Computed values

[r2SCAN+rVV10//rev-vdW-DF2] the reaction H2* → 2 H* on Si-terminated NiSi2(111) precovered with 7.8 H per nm², 1.15 nm² cell (remark: the same calculation in rev-vdW-DF2 missed its lab check on clean surfaces' barriers; DFT didn't follow the whole path): ETS − EIS, with the adsorbed reactant as initial state = 0.97 eV, reverse activation energy relative to the separately adsorbed products = 0.90 eV, apparent activation barrier, referenced to the gas-phase reactant = 0.94 eV, ETS(covered) − ETS(clean), both relative to the gas phase = 0.19 eV
[rev-vdW-DF2] the reaction N(CH3)2* → CH3NCH2* + H* on Co/Si-terminated CoSi(100) precovered with 12.8 Si per nm², 1.17 nm² cell (remark: this method missed its lab check on clean surfaces' barriers; the barrier may be too high, as the path starts above the reactants' lowest state; the surface itself rearranges): ETS − EIS, with the adsorbed reactant as initial state = 1.58 eV, ETS(covered) − ETS(clean), both relative to the gas phase = 0.87 eV
[r2SCAN] Pb in Fm-3m, No. 225, (1 1 1) facet, 17.3 Å slab, relaxed in the 1×1 cell, cut between atomic planes 2.88 Å apart: WF = 3.90 eV; vs observed: work function = 4.05 eV (single crystal, (111) face, angle-resolved photoemission)
[LAK on r2SCAN geometries] a-In–Ga–Zn–O with cation ratio In:Ga:Zn = 1:4:1, Ga atom (bonded to 4 O; 2.77 Å from the defect) at an O vacancy with one H 2.0 Å away (charge -1; as H on metal; the missing O was bonded to 1 In and 2 Ga; the metals nearest to the vacant site are Ga at 1.5 Å, In at 1.6 Å, Ga at 2.3 Å, Ga at 3.3 Å and Zn at 3.6 Å) (remark: such values missed their lab check; a learned potential made the glass; metals trap two of the electrons, and in HSE06 such forms are almost never as stable as charge +1): nuclear quadrupole coupling constant C_Q of ⁷¹Ga = 16.1 MHz
[RPBE] a 4-atom Ag cluster on Mo(110), with half a layer of O in threefold hollows (2×1), lowest form found, unreacted with the surface (remark: the same calculation in r2SCAN+rVV10 missed its lab check; a larger cell may hold a lower, longer shape; rests on an intact structure that is metastable against reacting with the surface): energy to split into supported clusters of 2 and 2 atoms = -0.03 eV
[r2SCAN with HSE06 band edges] GaAl7N8 in Cm, No. 8, Sr_Al, an ordered alloy, on the 2a site with 4 N neighbours at a mean 1.90 Å (remark: a further charge may be stable; this method missed its lab check): maximum stable charge state = 0.00 e, lowest stable net charge = -1 e
[HSE06 on r2SCAN+rVV10 geometries] B3 (zinc blende) AlN substitutionally doped with 4.17 cation% Si and 4.17 anion% C, stress-free, one quasi-random Al46Si2C2N46 cell (remark: not checked against measurements): valence band offset relative to the wurtzite phase (anion-aligned) = 0.01 eV, ΔCBM vs. wurtzite, anion alignment = -1.40 eV
[RPBE//rev-vdW-DF2] CHCHC* fragmentation step giving CHC* + CH* on an Ir(100) slab (remark: not checked against measurements): energy change of the surface reaction, each species adsorbed on its own = -0.76 eV